Computed values

BaMgPt2In (F222) by DFT-HSE06 → density of states within about 0.4 eV of the Fermi level 0.416 states/eV per atom
Sc2Pt4ZnCd (Cmmm) by DFT-r2SCAN → density of states within about 0.4 eV of the Fermi level 0.316 states/eV per atom, highest zone-centre vibration of the computed cell 285.4 cm⁻¹, energy of mixing from ScPt2Zn and ScPt2Cd in the I4/mmm structure 8.617 meV/atom